First-principles data

Compound	Symmetry	Case	Theory	Remark	Result
PbHf₃Se₈	Cmmm, orthorhombic	-	GGA-PBEsol	without LO-TO splitting	highest phonon wavenumber at q = 0 (without LO–TO splitting) 237 1/cm
Mn₃GaN	Pm-3m, cubic	+0.5% biaxial strain in the (001) plane	LDA	-	magnetic moment per atom 0.58 Bohr magnetons per atom
WTa5Cr2N8	Cm	on the lattice of WMo5Cr2N8	HSE	doubtful: the run may have ended in a false, metastable or unconverged electronic or spin state	magnetic moment per atom 0.04 Bohr magnetons per atom
C	Fd-3m, cubic	-	rev-vdW-DF2	-	energy relative to the R-3m phase 40.82 meV per atom